First-principles data

Q: What does PBEsol give for PtCu3 (space group Pm-3m, #221) (at a pressure of 2.5 GPa) (remark: doubtful)?
A: The density of states within about 0.2 eV of the Fermi level is 0.478 states/eV per atom and the mean Fermi velocity is 5.067 10⁵ m/s.

Task: estimate the r2SCAN result for BAlSb2 (space group P3m1, #156).
Answer: density of states within about 0.2 eV of the Fermi level 0.041 states/eV per atom

Task: estimate the PBEsol result for Nb4CrCN4 (space group R3m, #160).
Answer: density of states within about 0.2 eV of the Fermi level 0.417 states/eV per atom, spin polarisation near the Fermi level -6.08 % and largest spin moment on one atom 2.678 μB

Q: What does rev-vdW-DF2 give for MgIrAs2 (space group R3m, #160)?
A: The density of states within about 0.2 eV of the Fermi level is 0.535 states/eV per atom and the mean Fermi velocity is 4.788 10⁵ m/s.

Task: estimate the PBE result for NbW (space group Cmmm, #65).
Answer: density of states within about 0.2 eV of the Fermi level 0.616 states/eV per atom and mean Fermi velocity 7.571 10⁵ m/s

Q: What does PBE give for L10 PdPt (space group P4/mmm, #123)?
A: The density of states within about 0.2 eV of the Fermi level is 1.819 states/eV per atom and the mean Fermi velocity is 3.318 10⁵ m/s.

Task: estimate the BLYP result for TiMo5 (space group P2/m, #10).
Answer: density of states within about 0.2 eV of the Fermi level 0.664 states/eV per atom

Q: What does optB88-vdW give for TaVH (space group Cm) (-3% biaxial strain in the (001) plane, other dimensions held)?
A: The density of states within about 0.2 eV of the Fermi level is 0.597 states/eV per atom, the mean Fermi velocity is 4.562 10⁵ m/s, the energy relative to the unstrained cell is 30.28 meV/atom and the mean in-plane stress, positive in tension is -15.06 GPa.

Q: What does PBE give for WCrSiN (space group Pmm2, #25)?
A: The density of states within about 0.2 eV of the Fermi level is 0.546 states/eV per atom, the mean Fermi velocity is 2.655 10⁵ m/s, the spin polarisation near the Fermi level is -21.62 % and the largest spin moment on one atom is 0.297 μB.

Q: What does rVV10 give for LaBiN2Br2 (space group Pmm2, #25) (remark: doubtful)?
A: The density of states within about 0.2 eV of the Fermi level is 0.424 states/eV per atom.

Task: estimate the revPBE result for ordered Si0.5Ge0.5 (space group P6_3/mmc, #194) (remark: doubtful).
Answer: density of states within about 0.2 eV of the Fermi level 0.350 states/eV per atom

Task: estimate the AM05 result for face-centered cubic copper.
Answer: density of states within about 0.2 eV of the Fermi level 0.285 states/eV per atom, mean Fermi velocity 11.34 10⁵ m/s, elastic constant C11 213.9 GPa, elastic constant C12 153.3 GPa and elastic constant C44 105.3 GPa
When it is measured, the C11 is 168 GPa (fcc, single crystal, 298 K), the C12 is 121 GPa (fcc, single crystal, 298 K) and the C44 is 75.3 GPa (fcc, single crystal, 298 K).

Q: What does PBEsol give for manganese bismuthide (MnBi) (space group P6_3/mmc, #194)?
A: The density of states within about 0.2 eV of the Fermi level is 0.510 states/eV per atom, the spin polarisation near the Fermi level is 2.27 % and the largest spin moment on one atom is 3.397 μB.
When it is measured, the ordered moment is 3.8 μB (powder, for Mn, 293 K, form factor extrapolated to H = 0, neutron diffraction).

Q: What does LDA (VWN) give for NiSi2 (space group Fm-3m)?
A: The density of states within about 0.2 eV of the Fermi level is 0.292 states/eV per atom and the mean Fermi velocity is 6.669 10⁵ m/s.

Task: estimate the LDA result for WSnS2Se2 (space group P3m1, #156).
Answer: density of states within about 0.2 eV of the Fermi level 0.294 states/eV per atom

Task: estimate the LDA result for Cu3Sn (space group P-6m2, #187).
Answer: density of states within about 0.2 eV of the Fermi level 0.377 states/eV per atom

Q: What does PW91 give for 3R-CaSi2 (space group R-3m) (-1.2% biaxial strain in the (0001) plane)?
A: The density of states within about 0.2 eV of the Fermi level is 0.222 states/eV per atom and the mean Fermi velocity is 4.047 10⁵ m/s.

Q: What does LDA give for PtAl5 (space group P4/mmm, #123)?
A: The density of states within about 0.2 eV of the Fermi level is 0.381 states/eV per atom.

Q: What does r²SCAN+rVV10 give for Lu4IrAuAg2 (space group R-3m, #166) (under uniaxial strain of -1.2% in the [0001] direction)?
A: The density of states within about 0.2 eV of the Fermi level is 0.529 states/eV per atom.

Q: What does PBEsol give for W5Co3Pt2 (space group P4/mmm, #123) ([001], [100] shear strain component = +4.5%)?
A: The density of states within about 0.2 eV of the Fermi level is 0.671 states/eV per atom.

Task: estimate the PBEsol result for PtCo3Si4 (space group Amm2, #38) (biaxial ε∥ = +1.5%, (010) plane).
Answer: density of states within about 0.2 eV of the Fermi level 0.601 states/eV per atom, spin polarisation near the Fermi level -16.76 %, largest spin moment on one atom 0.408 μB, energy relative to the unstrained cell 4.208 meV/atom and mean in-plane stress, positive in tension 4.110 GPa

Task: estimate the PBEsol result for WRh3 (space group P6_3/mmc, #194).
Answer: density of states within about 0.2 eV of the Fermi level 0.772 states/eV per atom

Task: estimate the r2SCAN result for WSeO6 (space group P4/mmm, #123).
Answer: density of states within about 0.2 eV of the Fermi level 0.417 states/eV per atom

Q: What does PBEsol give for GeSb2Se2Te2 (space group R-3m, #166) (biaxial ε∥ = -3%, (0001) plane)?
A: The density of states within about 0.2 eV of the Fermi level is 0.247 states/eV per atom, the energy relative to the unstrained cell is 8.403 meV/atom and the mean in-plane stress, positive in tension is -1.509 GPa.